Simulation summary

| Compound | Space group | Case | Method | Remark | Result |
|---|---|---|---|---|---|
| Sn$_{3}$Sb$_{2}$ | Pn$\bar{3}$m | on the lattice of Sn3As2 | DFT (r2SCAN) | doubtful: the k-mesh, or the interpolation on it, may be too coarse | mean density of states in a window of roughly ±0.2 eV centred on E$_{F}$ 0.458 states/eV per atom |
| MnZn2Te3 | Cm | +0.8% uniaxial strain along [100] | DFT-PBE | - | a 7.609 Å; unit-cell edge length b 13.21 Å; cell length c 4.402 Å; density ρ 5.227 g cm⁻³; average distance from each atom to its closest neighbor 2.683 Å; minimum first-shell distance around Te 2.677 Å |
| TiCo$_{2}$Be | Fm$\bar{3}$m | - | SevenNet-0 (machine-learned potential) | - | polycrystalline longitudinal sound velocity 6.350 km s⁻¹; transverse acoustic velocity v$_{T}$ in polycrystalline form 3.291 km s⁻¹; Debye temperature from elastic constants 494.1 K |
| VFeIrGe | F$\bar{4}$3m | - | SCAN | not the ground state | calculated bandgap 0.00 eV |